Calculated properties

compound	system	functional	remark	result
bare Ru(0001) surface	reaction Ru(chd)(CO)3 → Ru(chd)(CO)3* (between the inhibitors; Ru(chd)(CO)3 = tricarbonyl(1,3-cyclohexadiene)ruthenium) at a full inhibitor layer of pyridine (bound by pyridine → pyridine*; 2.5 per nm²), supercell area 1.57 nm², p_gas = 10 Pa	transition-state theory on rev-vdW-DF2//r2SCAN+rVV10	not checked against measurements; from a constrained structure, not a true saddle; the inhibitors move aside, over an unknown barrier; the top may be a constrained point on the way into the layer; with estimated vibrations	log10(r_net / s⁻¹) per site at 150 °C, competing reactions neglected -13.0; log10(r_net / s⁻¹) per site at 250 °C, competing reactions neglected -11.2; log10(r_net / s⁻¹) per site at 350 °C, competing reactions neglected -10.0
bare W(110) surface	reaction SiH(NMe2)3 → SiH(NMe2)2* + NMe2* (SiH(NMe2)3 = tris(dimethylamino)silane) at a full inhibitor layer of butanethiol (bound by BuSH → C4H9* + S* + ½ H2; 2.7 per nm²), supercell area 1.48 nm², p_gas = 10 Pa	transition-state theory on rev-vdW-DF2//r2SCAN+rVV10	not checked against measurements; an unconfirmed saddle; the inhibitors move aside, over an unknown barrier; the product can fall back, so it assumes a further step that takes 1 s; with estimated vibrations	log10(r_net / s⁻¹) per site at 150 °C, competing reactions neglected -26.7; log10(r_net / s⁻¹) per site at 250 °C, competing reactions neglected -24.8; log10(r_net / s⁻¹) per site at 350 °C, competing reactions neglected -23.6
amorphous Si3N4 with 4.3 NH2 and 4.3 NH per nm²	reaction N-H* + Ru(EtCp)(dmpd) → N-Ru(dmpd)* + EtCpH (Ru(EtCp)(dmpd) = (2,4-dimethylpentadienyl)(ethylcyclopentadienyl)ruthenium), 1.16 nm² cell, gas at 10 Pa	transition-state theory on optB88-vdW//r2SCAN+rVV10	r2SCAN+rVV10 missed its lab check on sticking probabilities; crowded by its periodic images; its edge-sharing tetrahedra may be unusually reactive; one patch of a glass that a learned potential made; the slab has a lower form; with estimated vibrations	log10(r_net / s⁻¹) per site at 150 °C, competing reactions neglected -14.2; log10(r_net / s⁻¹) per site at 250 °C, competing reactions neglected -11.4; log10(r_net / s⁻¹) per site at 350 °C, competing reactions neglected -9.7; log10(r_net / s⁻¹) per site at 450 °C, competing reactions neglected -8.4
amorphous Al₂O₃ surface with an OH density of 7.2 nm⁻²	reaction O-[C4H12NSi]* + AlMe2(OiPr) → O-AlMe(OiPr)* + [C4H12NSi]Me (AlMe2(OiPr) = isopropoxodimethylaluminium) at a full inhibitor layer of bis(dimethylamino)dimethylsilane (bound by SiMe2(NMe2)2 + H* → SiC4H12N* + C2H7N; 1.8 per nm²), supercell area 1.11 nm², p_gas = 10 Pa	transition-state theory on ωB97M-V//r2SCAN+rVV10	not checked against measurements; one patch of a glass that a learned potential made; the slab has a lower form; with estimated vibrations	log10(r_net / s⁻¹) per site at 150 °C, competing reactions neglected -18.4; log10(r_net / s⁻¹) per site at 250 °C, competing reactions neglected -12.4; log10(r_net / s⁻¹) per site at 350 °C, competing reactions neglected -9.7